{"formula": "MgVSiO4", "sg": "P4_122", "xc": "r2SCAN", "net magnetization [μB/atom]": 0.00}
{"formula": "LiMn2N3", "sg": "Cmc21", "xc": "r2SCAN", "net magnetization [μB/atom]": 0.00}
{"formula": "Y3NiO6", "sg": "Pbam", "xc": "r2SCAN+U", "net magnetization [μB/atom]": 0.00}
{"formula": "Mg2HfAs", "sg": "Cmcm", "xc": "r2SCAN+rVV10", "net magnetization [μB/atom]": 0.00}